Formula; System; Theory; Remark; Intrinsic activation energy (relative to the adsorbed reactant) [eV]; ΔETS (relative to the separated reactants) [eV]; Backward barrier from the adsorbed product state [eV]
amorphous SiO2 with 4.1 Si-CH3 per nm²; etch step (*O)3Si(CH3) + HF(g) → (*O)3SiF + CH4(g) (HF replacing CH3), at a site where one Si atom starts bonded to O at 1.62, O at 1.64, O at 1.67, C at 1.85 Å, 1.45 nm² cell; rev-vdW-DF2//r2SCAN+rVV10; "r2SCAN+rVV10 missed its lab check on barriers; may include the release of crowding strain; one patch of a glass that a learned potential made; one site of one small amorphous model"; 1.77; 1.37; 3.15